DFT results

Compound  Symmetry  Method  Result
TiWSn2  P-1  r²SCAN  ΔH$_{f}$ -0.1 eV per atom
ZnScNb$_{2}$N$_{5}$  P3m1, #156  r²SCAN  ρ 5.71 g/cm³; formation energy ΔE$_{cp}$ relative to the most competing phases 178 meV/atom; E$_{coh}$ per atom 5.72 eV per atom; density of states at the Fermi level 0.06 per eV per atom
V$_{6}$SiN$_{7}$  R$\bar{3}$m, #166  r²SCAN  ρ 6.09 g/cm³; formation energy ΔE$_{cp}$ relative to the most competing phases 155 meV/atom; E$_{coh}$ per atom 5.90 eV per atom; density of states at the Fermi level 0.26 per eV per atom
BeB$_{12}$N$_{2}$  R$\bar{3}$m, #166  diffusion Monte Carlo on cohesion (with LDA's fixed nodes)  DMC cohesive energy 6.19 eV per atom
Cd$_{2}$Sb$_{2}$O$_{7}$  P2$_{1}$, #4  r²SCAN  volume 13 Å³ per atom
K$_{3}$Tc$_{2}$O$_{4}$F$_{3}$  I4/mmm, #139  HSE  calculated smallest valence-to-conduction band separation at the same k-point 2.14 eV
NaBiO$_{2}$  Fdd2, #43  r2SCAN+rVV10  ρ 7.31 g/cm³; E$_{coh}$ per atom 3.82 eV per atom
CoFe$_{3}$Te$_{4}$  P2/m, #10  r²SCAN  volume 21 Å³ per atom